DFT results

With r2SCAN molecular dynamics, we obtain for the recoil ejection of HfF3 from the surface of reconstructed bare monoclinic HfO₂(001) with O then replaced by 2 F at 2.8 per nm² (Hf at z_top − 1.60 Å (z_top = highest atom), HfF₃ kicked as one unit along the outward normal with its shared ligands, bonded to the surface via 4 Hf-O and 3 F-Hf, A = 1.06 nm², T = 0 K, 30.52 eV recoil, single trajectory) a Δz(HfF₃, t = 92.49 fs) of 3.55 Å, a Δz(HfF₃, t = 109.76 fs) of 4.04 Å, a Δz(HfF₃, t = 129.3 fs) of 4.55 Å, a Δz(HfF₃, t = 148.64 fs) of 5.02 Å, a Δz(HfF₃, t = 173.13 fs) of 5.55 Å and a Δz(HfF₃, t = 197.13 fs) of 6.01 Å.